{"formula": "trigonal ordered Ge0.125Si0.875C", "sg": "P3m1", "case": "+2% [0001] uniaxial strain", "xc": "r²SCAN", "remark": "doubtful: the result may have an error that comes from the set-up or the analysis", "CBM effective mass [m_e]": 0.36}
{"formula": "tetragonal HfW", "sg": "P4/mmm", "xc": "GGA-PBE", "volume per atom [Å³ per atom]": 18.7}
{"formula": "hexagonal Pd6AlBBi", "sg": "P-6", "xc": "GGA-PBEsol", "N(E) within ~0.2 eV of EF [states/eV per atom]": 0.307}
{"formula": "hexagonal K6CSe", "sg": "P-6m2", "xc": "GGA-PBEsol", "remark": "doubtful", "calculated density [g/cc]": 1.995}
{"formula": "rhombohedral Fe5BiO8", "sg": "R-3m", "xc": "PBE+U", "largest on-site spin moment [μB]": 4.150}
{"formula": "monoclinic B8N7P", "sg": "Cm", "xc": "PET-MAD-S 1.6 (machine-learned potential)", "formation energy [eV/atom]": -1.01}
{"formula": "rhombohedral aluminum monophosphide (AlP)", "sg": "R-3m", "case": "in the unit cell of GaP", "xc": "GGA-PBE", "bulk modulus B [GPa]": 81, "expt.": "unstrained AlP (F-43m): bulk modulus = 95 GPa"}
{"formula": "trigonal ordered W0.5Mo0.5N", "sg": "P3m1", "case": "biaxially strained by -1% in the (0001) plane", "xc": "GGA-PBE", "a-axis lattice constant [Å]": 2.833, "c lattice constant [Å]": 11.59, "calculated density [g/cc]": 12.70, "mean nearest-neighbour distance [Å]": 2.158, "shortest N–neighbor distance in the first coordination shell [Å]": 2.131, "d_max from N to its first coordination shell [Å]": 2.250}
{"formula": "cubic Na2Cd3Te4", "sg": "P-43m", "xc": "DFT-LDA", "remark": "doubtful", "volume per atom [Å³ per atom]": 31.8}
{"formula": "ZnSnO3", "sg": "R32", "xc": "MACE-MPA-0 (machine-learned potential)", "volume per atom [Å³ per atom]": 11.8}
{"formula": "tetragonal Fe6CoNi", "sg": "P4/mmm", "case": "in the unit cell of Fe6PtNi", "xc": "GGA-PBEsol", "N(E) within ~0.2 eV of EF [states/eV per atom]": 0.854, "spin polarisation in the vicinity of the Fermi level [%]": -51.90, "largest on-site spin moment [μB]": 2.644}
{"formula": "Fe3Co4Ni5", "sg": "Pmmm", "xc": "r²SCAN", "calculated Eg [eV]": 0.00}
{"formula": "monoclinic Ge3C5", "sg": "Cm", "xc": "PBE0@PBE", "remark": "doubtful: the step to a band edge, which was taken from another method's bands, may not hold here", "calculated Eg [eV]": 1.58}
{"formula": "tetragonal ordered W0.5Mo0.5O3", "sg": "P4mm", "case": "biaxially strained by -2.4% in the (001) plane", "xc": "PET-OMat-S (machine-learned potential)", "lowest optical phonon frequency at Γ (imaginary shown as negative) [cm-1]": -145.6}
{"formula": "rhombohedral Li8HfO6", "sg": "R-3", "xc": "HSE", "calculated Eg [eV]": 7.19}
{"formula": "trigonal GeSi2", "sg": "P-3m1", "case": "biaxially strained by -1% in the (0001) plane", "xc": "GGA-PBEsol", "a-axis lattice constant [Å]": 3.856, "c lattice constant [Å]": 9.563, "calculated density [g/cc]": 3.474, "mean nearest-neighbour distance [Å]": 2.357, "shortest Si–neighbor distance in the first coordination shell [Å]": 2.349, "d_max from Si to its first coordination shell [Å]": 2.372}